First-principles data

DFT (r2SCAN) predicts that tetragonal CrPd<sub>5</sub>As (No. 123) has a rigidity modulus of 58.7 GPa, a Young's modulus (Y) of 157 GPa, a Poisson's ratio of 0.34, a density ρ of 10 g/cm3, a bulk modulus of 160 GPa and an A<sub>U</sub> of 0.32.

DFT (r2SCAN) gives hexagonal LaAu<sub>6</sub>Ga<sub>4</sub> (No. 187) a rigidity modulus of 28.6 GPa, a Young's modulus (Y) of 79.3 GPa, a Poisson's ratio of 0.38, a density ρ of 12.9 g/cm3, a bulk modulus of 114 GPa and an A<sub>U</sub> of 0.13.

DFT (r2SCAN) gives cubic Sr<sub>2</sub>Au<sub>6</sub>Sn (No. 225) a rigidity modulus of 11.7 GPa, a Young's modulus (Y) of 33.4 GPa, a Poisson's ratio of 0.42, a density ρ of 11.4 g/cm3, a bulk modulus of 73.2 GPa and an A<sub>U</sub> of 2.3.

DFT (r2SCAN) gives TaCuSi2 (P4/nmm) a rigidity modulus of 112 GPa, a Young's modulus (Y) of 278 GPa, a Poisson's ratio of 0.24, a density ρ of 9.00 g/cm3, a bulk modulus of 180 GPa and an A<sub>U</sub> of 0.26.

DFT (r2SCAN) predicts that tetragonal K<sub>4</sub>Ge<sub>9</sub>O<sub>20</sub> (No. 88) has a rigidity modulus of 35.6 GPa, a Young's modulus (Y) of 89.1 GPa, a Poisson's ratio of 0.25, a density ρ of 4.00 g/cm3, a bulk modulus of 59.3 GPa and an A<sub>U</sub> of 0.15.

r2SCAN+rVV10 gives monoclinic ordered KBr<sub>0.2</sub>Cl<sub>0.8</sub> (No. 12) a rigidity modulus of 10.6 GPa, a Young's modulus (Y) of 27.0 GPa, a Poisson's ratio of 0.28, a density ρ of 2.22 g/cm3, a bulk modulus of 20.2 GPa and an A<sub>U</sub> of 2.4.

DFT (r2SCAN) predicts that Sc5Ir4In (P4/mmm) has a rigidity modulus of 72.1 GPa, a Young's modulus (Y) of 183 GPa, a Poisson's ratio of 0.27, a density ρ of 10.3 g/cm3, a bulk modulus of 129 GPa and an A<sub>U</sub> of 0.17.

DFT (r2SCAN) predicts that rhombohedral YIn<sub>2</sub>CrS<sub>6</sub> (No. 146) has a rigidity modulus of 34.4 GPa, a Young's modulus (Y) of 90.7 GPa, a Poisson's ratio of 0.32, a density ρ of 4.31 g/cm3, a bulk modulus of 83.6 GPa and an A<sub>U</sub> of 0.09.

DFT (r2SCAN) predicts that VNiRuGa (I-4m2) has a rigidity modulus of 80.1 GPa, a Young's modulus (Y) of 215 GPa, a Poisson's ratio of 0.34, a density ρ of 9.19 g/cm3, a bulk modulus of 228 GPa and an A<sub>U</sub> of 1.3.

r2SCAN+U gives monoclinic NiPdAu<sub>2</sub>O<sub>4</sub> (No. 12) a rigidity modulus of 48.1 GPa, a Young's modulus (Y) of 131 GPa, a Poisson's ratio of 0.37, a density ρ of 10.4 g/cm3, a bulk modulus of 152 GPa and an A<sub>U</sub> of 1.4.

DFT (r2SCAN) predicts that orthorhombic Ca<sub>3</sub>Cu<sub>4</sub>Si<sub>4</sub> (No. 71) has a rigidity modulus of 53.9 GPa, a Young's modulus (Y) of 134 GPa, a Poisson's ratio of 0.24, a density ρ of 4.27 g/cm3, a bulk modulus of 85.5 GPa and an A<sub>U</sub> of 0.08.

DFT (r2SCAN) predicts that monoclinic Zr<sub>3</sub>ZnIn (No. 11) has a rigidity modulus of 31.2 GPa, a Young's modulus (Y) of 85.1 GPa, a Poisson's ratio of 0.36, a density ρ of 7.19 g/cm3, a bulk modulus of 105 GPa and an A<sub>U</sub> of 3.6.